I5La in P21/m by r2SCAN+rVV10 => hole effective mass averaged in the layer plane 0.58 mₑ
ISY in Pmmn by r2SCAN+rVV10 => hole effective mass averaged in the layer plane 1.25 mₑ
Se2SrTl2 in R-3m by r2SCAN+rVV10 => hole effective mass averaged in the layer plane 0.46 mₑ
lutetium oxyiodide (LuOI) in P4/nmm by r2SCAN+rVV10 => hole effective mass averaged in the layer plane 0.46 mₑ